DFT results

| Compound | Symmetry | Functional | Quadrupole coupling size (Ga) [MHz] | Highest NQR line (Ga) [MHz] |
|---|---|---|---|---|
| Ca2Pt3GaSi4 | P-4m2 | DFT (r2SCAN) | 25.5 | 12.8 |